DFT results

monoclinic zirconium oxide (space group No. 14), Agᵢ center | r²SCAN with HSE06 band edges (remark: a lower state may be missing; less sure for a partly filled d or f shell; an unsure finite-size correction; the host's gap may be too narrow) | transition level ε(2+/3+) measured from the VBM 1.39 eV | transition level ε(2+/3+) measured down from the CBM 3.82 eV
the reaction CH3C(O)O* + O* → CH2C(O)O* + OH* on Cu(111) | RPBE//rev-vdW-DF2 (remark: not checked against measurements) | reaction energy for separately adsorbed reactants and products 1.10 eV
surface reaction H₂* + O* → OH* + H* on the Mo(110) surface | RPBE//rev-vdW-DF2 (remark: not checked against measurements) | reaction energy for separately adsorbed reactants and products 0.15 eV
β-Si₃N₄(0001) covered with NH₂ (6.0 nm⁻²) and NH (6.0 nm⁻²), band of the antisymmetric Mo-C stretch of C bonded to Mo and O (mixed with the skeletal bend at C bonded to Mo and O; 2 modes per cell) at the reacting site after the step Mo(CO)6 → Mo(CO)5* + CO, supercell cross-section 1.5 nm² | PBEsol (remark: not checked against measurements; the product may have lower forms) | IIR per cell (E ⊥ surface) 0.4 km/mol
the reaction C2H2* → 2 CH* on Rh(111) precovered with 11.9 O per nm², 1.01 nm² cell | RPBE//rev-vdW-DF2 (remark: the layer rearranges into a higher form than its reference, and a lower one may exist) | energy barrier for the surface reaction from the adsorbed initial state 1.63 eV | reverse barrier referenced to the products adsorbed separately 1.76 eV
L12 Al3Sc(111) / about 5 Å of melt-quenched TaN / L12 Al3Sc(111) junction, lowest-energy of 3 small samples, listed bottom to top, close-packed rows parallel, both leads aligned | PBEsol (remark: the same calculation in r2SCAN missed its lab check; a learned potential made the glass; the film has reacted with the leads; the parted faces rebuild) | W_sep (relaxed) at the weakest rigid cut 2.48 J/m2
gaseous GaH3(OMe2), name: (dimethyl ether)trihydridogallium | binary-encounter-Bethe (BEB) theory on Hartree-Fock orbitals with an ωB97M-V threshold (remark: not checked against measurements) | total electron-impact ionization cross section Q_ion(12 eV) 0.641 Å² | total electron-impact ionization cross section Q_ion(15 eV) 1.70 Å² | total electron-impact ionization cross section Q_ion(20 eV) 3.98 Å² | total electron-impact ionization cross section Q_ion(30 eV) 7.52 Å² | total electron-impact ionization cross section Q_ion(50 eV) 10.5 Å² | total electron-impact ionization cross section Q_ion(70 eV) 11.3 Å²
SiMe3(NHSiMe3) adsorbed on bare Co(0001), coverage 0.68 × 10¹⁴ cm⁻², molecular state | vdW-DF2 (remark: the same calculation in r2SCAN+rVV10 missed its lab check; at best metastable, as a reacted form is lower in r2SCAN+rVV10) | E_slab+ads − E_slab − E_ads,free -0.57 eV
c-silicon, nearest-neighbor Nᵢ–Sn(Si) pair, lowest-energy configuration for each charge state | DD-r²SCAN | trace of the relaxation volume tensor for q = -1, EF at the VBM 13.5 Å³ | relaxation volume ΔV_rel of the -1 charge state, Fermi energy at the conduction band edge 16.2 Å³ | lower bound over defect orientations of the formation energy change per unit tensile biaxial strain in the (001) plane, charge -1, Fermi level at VBM -200 meV/% | (dE_f/dε_∥)_max over orientations, (001) biaxial strain, tension positive, q = -1, EF = E_VBM 84 meV/% | rate of change of the formation energy with uniaxial-stress tensile strain along [110], q = -1, Fermi energy at the valence band edge, lowest value over orientations -120 meV/% | max ∂E_form/∂ε for [110] uniaxial stress, tension positive, maximum taken over orientations, charge state q = -1, εF = VBM 101 meV/%
Zr₄Al₃ intermetallic (space group No. 191), Zrᵢ center, after kicking one aluminum atom out of its site | RPBE + dilute-defect thermodynamics (remark: not checked against measurements) | E_f,eff (low T, stoichiometric composition) 4.58 eV
Ta₂V₃Si (tantalum vanadium silicide) (space group No. 194), cell and coordinates from the r²SCAN meta-GGA | r²SCAN + Boltzmann transport with a constant mean free path (remark: not checked against measurements) | transverse orbital magnetoresistance ratio averaged over three axes for field times mean free path of 100 T nm 3.0 % | transverse orbital magnetoresistance ratio averaged over three axes for field times mean free path of 1000 T nm 54 % | ordinary (orbital) longitudinal magnetoresistance averaged over three axes at a field–mean-free-path product of 100 T nm 1.2 % | ordinary (orbital) longitudinal magnetoresistance averaged over three axes at a field–mean-free-path product of 1000 T nm 21 %
gas-phase electron-impact dissociative ionization BiBr₃ + e⁻ → Br⁺ + BiBr₂ + 2e⁻ | ωB97M-V//ωB97X-D3(BJ) (remark: not checked against measurements) | 0 K thermochemical threshold energy 14.14 eV
polar Pca2₁ phase of ZrO₂ with 6.25 cat.% Ga and 6.25 cat.% Nb, cell and ions relaxed to zero stress, single Zr₂₈Ga₂Nb₂O₆₄ SQS cell, single-domain state, 1 along the long axis, 3 along P measured from the fluorite phase | HSE06 (remark: not checked against measurements) | piezoelectric constant e33 -1.77 C/m² | piezoelectric constant e31 -3.08 C/m² | piezoelectric constant e32 -2.24 C/m² | piezoelectric constant e15 -0.51 C/m² | piezoelectric constant e24 0.79 C/m²
elementary step Ta(CH₃)Cl₂* + * → TaCl₂* + CH₃* on Si-terminated TaSi₂(101̄2) | harmonic transition-state theory on r²SCAN+rVV10//rev-vdW-DF2 (remark: the same calculation in rev-vdW-DF2 missed its lab check on barriers) | log10 of the backward rate constant in site⁻¹ s⁻¹ at 300 °C and unit coverages 2.9
the aqueous cleavage of the Hf-O bond of HfF3-OSi(OH)3 (a cluster model of a silicate of Hf) by water, 3 further explicit waters, in pure water, hydrolysis | LC-ωPBE-D3(BJ)/SMD//B3LYP-D4 (remark: this method missed its lab check; the change with temperature is unreliable; rough, as its top isn't a saddle; the metal has fewer neighbors than in many solids, so may react far more easily than its film; the metal may hold too few waters; ωB97M-V's barriers on metals are below measured ones; forms with a further bridge, which can be much lower, were left out) | lg(k/s⁻¹) per bond from Eyring theory in pure H2O at 80 °C 2.9 | lg(k/s⁻¹) per bond from Eyring theory in pure H2O at 160 °C 4.8
β-silicon carbide, Ag(C) center, q = +3 | r²SCAN | off-centre shift of silver relative to the lattice site 0.01 angstrom
H-covered InP(001)-2×2, reaction InCH3(g) + H* → InH(CH3)* (insertion in a surface bond) at a surface P atom, one hydrogen bonded to each dimer, in-plane cell area 1.39 nm² | rev-vdW-DF2//r²SCAN+rVV10 (remark: not checked against measurements; a lower path may exist) | surface reaction barrier from the adsorbed reactant, E_act 0.73 eV | ΔE‡ measured from the infinitely separated reactants 0.01 eV | backward reaction barrier 1.00 eV
Ta₅B₆ (tantalum boride) (space group No. 65), structure optimized with r2SCAN, axes chosen so that b > c > a | r²SCAN | specific Sharvin conductance, (001) plane 0.565 ×10¹⁵ S/m² | specific Sharvin conductance, (100) plane 0.609 ×10¹⁵ S/m² | specific Sharvin conductance, (010) plane 0.555 ×10¹⁵ S/m² | specific Sharvin conductance, (110) plane 0.611 ×10¹⁵ S/m² | specific Sharvin conductance, (101) plane 0.574 ×10¹⁵ S/m² | specific Sharvin conductance, (011) plane 0.564 ×10¹⁵ S/m²
MoOClI⁻ formation by electron attachment to gas-phase MoO₂ClI with loss of a neutral oxygen atom | B2GP-PLYP-D3(BJ)//ωB97X-D3(BJ) (remark: not checked against measurements) | 0 K thermochemical threshold energy 4.25 eV
bare W(110) surface, reaction Mo(CO)6 → Mo(CO)6* (between the inhibitors) at a full inhibitor layer of 2,2,6,6-tetramethyl-3,5-heptanedione (enol) (bound by Hthd → C11H19O2* + ½ H2; 1.3 per nm²), 1.48 nm² supercell, gas pressure 10 Pa | transition-state theory on optB88-vdW//r²SCAN+rVV10 (remark: not checked against measurements; from a constrained structure, not a true saddle; its electronic state is in doubt; the top may be a constrained point on the way into the layer; with estimated vibrations) | log10 of the net turnover frequency in s⁻¹ at 150 °C, neglecting competing reactions -10.7 | log10 of the net turnover frequency in s⁻¹ at 250 °C, neglecting competing reactions -9.1 | log10 of the net turnover frequency in s⁻¹ at 350 °C, neglecting competing reactions -8.0
gas-phase reaction SiCl2(NMe2)2 → SiCl2(NMe2) + NMe2 | r²SCAN-D4//PBE0-D3(BJ) (remark: not checked against measurements) | bond-breaking enthalpy at 298 K 369.7 kJ/mol
aluminum (space group No. 225), Al-site Ga at the energy barrier top for 1/6[112̄] shear on (111) | r²SCAN | dNN(Ga), site closest to fault plane 2.788 angstrom | shortest interatomic distance to Ga at a site far from the fault 2.834 angstrom | ΔV_rel at a site remote from the fault plane 0.8 Å³
the reaction CH3N* → CH2N* + H* on Al-terminated Al3Ti(110) | r²SCAN+rVV10//rev-vdW-DF2 (remark: the same calculation in rev-vdW-DF2 missed its lab check) | energy barrier for the surface reaction from the adsorbed initial state 1.13 eV
polar Pca2₁ phase of Hf₀.₅Zr₀.₅O₂ with 6.25 cat.% Ge, Hf₁₅Zr₁₅Ge₂O₆₄ SQS (one configuration), (111) film, in-plane strain +2% biaxial, single domain, long axis labelled 1, polarization axis labelled 3 with its sense taken from the fluorite parent | PBEsol (remark: not checked against measurements) | C44 74 GPa | C55 24 GPa | C66 84 GPa
gaseous CH2tBu⁻, singlet, anion of: neopentyl radical | ωB97X-D3(BJ) | minimum C-C bond length 1.533 angstrom | maximum carbon-carbon bond distance 1.555 angstrom | shortest C–H bond distance 1.102 angstrom | r_max(C–H) 1.115 angstrom
regular C-C bond with added 2 F near the interface of SiO2 on the polar faces of 4H-SiC (model 4), 1.1 Å inside 4H-SiC from interface 1, SiO₂/4H-SiC on the (0001) Si face | r²SCAN (remark: one site in one model; the defect moves or rebonds away from this site; the passivant doesn't stay bonded at the defect; not checked against measurements) | binding energy against dissociation into 2 free F atoms (positive = bound), with charge +1 conserved 6.41 eV
the reaction SiIOCH3* → CH3O* + SiI* on Si-terminated NbSi2(10-12) | RPBE//rev-vdW-DF2 (remark: not checked against measurements; the surface itself rearranges; a pose with a barely broken bond is lower) | reaction energy for separately adsorbed reactants and products -0.84 eV
methylated a-SiO₂ representing SiOCH, with surface densities of 2.8 nm⁻² for Si-CH₃ and 1.4 nm⁻² for OH, reaction O-H* + Ru(chd)(CO)3 → O-Ru(CO)3(chd·H)* (Ru(chd)(CO)3 = tricarbonyl(1,3-cyclohexadiene)ruthenium) at a full inhibitor layer of butylphosphonic acid (bound by BuPO3H2 + OH* → PC4H10O3* + H2O; 0.7 per nm²), 1.45 nm² supercell, gas pressure 10 Pa | transition-state theory on r²SCAN+rVV10 (remark: not checked against measurements; a higher saddle may lie on the way; an unconfirmed saddle; one patch of a glass that a learned potential made; the slab may have a lower form; with estimated vibrations) | log10 of the prefactor of the reaction from the adsorbed state in s⁻¹ at 250 °C 11.5 | lg(k/s⁻¹) for the reaction starting from the adsorbed state, 250 °C -18.7
OH-terminated amorphous WO₃ (4.1 groups/nm², a model for natively oxidized W) compared to OH-terminated amorphous SiO₂ (4.1 groups/nm²), initial uptake of Hf(NO3)4 with no inhibitor, P_prec = 10 Pa | transition-state theory on ωB97M-V//r²SCAN+rVV10 (no better than guessing on published processes) (remark: r2SCAN+rVV10 missed its lab check on sticking probabilities; first steps on ideal surfaces, not a film's selectivity; one patch of a glass that a learned potential made; the slab has a lower form; this approach missed its lab check on selectivity; uptake on oxidised W may be too high) | decimal log of the ratio of uptake rates on oxidized W and on SiO₂ at 250 °C 2.0 | decimal log of the ratio of uptake rates on oxidized W and on SiO₂ at 350 °C 2.7
amorphous Ga-Zn oxide (Ga:Zn = 1:2), Zn atom (neighbours O at 1.91, 1.96, 1.99 and 2.03 Å; nearest metal Zn at 2.94 Å; 4.34 Å from the defect) at an O vacancy (charge +1; the missing O was bonded to 1 Ga and 3 Zn; nearest metals Ga at 2.0 Å, Zn at 2.2 Å, Zn at 2.3 Å, Zn at 2.7 Å and Zn at 3.3 Å) | LAK on r²SCAN geometries (remark: a learned potential made the glass; this form is never the stable one in HSE06) | s-channel spin population in the atom's projector augmented-wave sphere 0.002 electrons | α minus β p-electron population in the atom's PAW sphere 0.002 electrons | nd↑ − nd↓ in the atom's PAW sphere 0.002 electrons
the reaction CCHCHCHCCHC* + O* → CCHCCHCHCC* + OH* on Ru(10-11) | r²SCAN+rVV10//rev-vdW-DF2 (remark: the same calculation in rev-vdW-DF2 missed its lab check) | ETS − EIS, with the reactants adsorbed separately as the initial state 1.84 eV
CH₂C(CH)CH₂ adsorbate on the Al/Rh-terminated RhAl(110) facet | RPBE//rev-vdW-DF2 (remark: the same calculation in rev-vdW-DF2 missed its lab check) | ΔEf [CH₄(g)/H₂(g) reference] 5.90 eV